Calculated properties

Mg₄₁Ce₅ [I4/m] was studied in DFT-r2SCAN, where its E_form equals -0.05 eV/atom.
Sr₂GeTeSe₅ [Cmc2₁] was studied in r2SCAN+rVV10, where its E_form equals -1.09 eV/atom.
Within DFT-r2SCAN, Zn₂Ca₄Ba [Cmmm] is found to have an E_form of -0.07 eV/atom.
Ca3In2Ga4 [C2/m] was studied in DFT-r2SCAN, where its E_form equals -0.53 eV/atom.
Rb₂SeCl₆ [Fm3̄m] was studied in r2SCAN+rVV10, where its E_form equals -1.41 eV/atom.
GeBi₂Po₄ [R3̄m] was studied in r2SCAN+rVV10, where its E_form equals -0.09 eV/atom.
Zn₅NiY₂ [Cmcm] was studied in DFT-r2SCAN, where its E_form equals -0.35 eV/atom.
Within r2SCAN+rVV10, Sr₄P₂BrCl [P2/m] is found to have an E_form of -1.90 eV/atom.
Within DFT-r2SCAN, GaPd₃La [Imma] is found to have an E_form of -0.78 eV/atom.
Zr₄O₅N₂ [P1] was studied in DFT-r2SCAN, where its E_form equals -3.12 eV/atom.
Within r2SCAN+rVV10, Ca₆TeSe₅ [C2/m] is found to have an E_form of -2.25 eV/atom.
Within r2SCAN+rVV10, BiZnBaAs [I4/mmm] is found to have an E_form of -0.79 eV/atom.
Within r2SCAN+U, Fe₅Mn₃Ca₂Sr₆O₂₄ [P2] is found to have an E_form of -2.33 eV/atom.
Ba7PdAg4 [Cm] was studied in DFT-r2SCAN, where its E_form equals -0.23 eV/atom.
ZnBaSe₂ [Pmc2₁] was studied in r2SCAN+rVV10, where its E_form equals -1.53 eV/atom.
When Gd2W3O12 (C2/c) is measured, the formation enthalpy is -4607 kJ/mol (298 K). Within DFT-r2SCAN, gadolinium tungstate (Gd₂W₃O₁₂) [C2/c] is found to have an E_form of -2.84 eV/atom.